GaAl4Sb2As3 (space group I-4m2) by SG4 → frequency of the lowest Γ-point optical mode (negative values denote imaginary frequencies) 42.75 cm⁻¹
Ni2Pd8Ga (space group C2/m) by PET-OMat-S (machine-learned potential) → frequency of the lowest Γ-point optical mode (negative values denote imaginary frequencies) 66.97 cm⁻¹